At the RPBE level, the Ca₆Co₆IBr₂(0001) surface (P6̄m2, no. 187) shows a RPBE ΔE_ads(*H) of -0.26 eV, a RPBE ΔE_ads(*S) of -0.987 eV and a difference in energy of adsorption (H minus S) at the GGA-RPBE level of 0.73 eV. At the RPBE level, the Zr₃InC(100) surface (Pm3̄m, no. 221) (slab: large) shows a RPBE ΔE_ads(*H) of -0.67 eV. According to RPBE, the BaPbOTe(001) surface (Pnma, no. 62) (remark: relaxed again to a volume 13% larger than its try's) has a RPBE ΔE_ads(*H) of 0.17 eV. According to RPBE, the Rh₆In₃Sn₂B₂(101̄0) surface (P6̄2m, no. 189) has a RPBE ΔE_ads(*H) of -0.37 eV, a RPBE adsorption energy of OH of 0.06 eV and a RPBE adsorption energy of H relative to that of OH of -0.44 eV.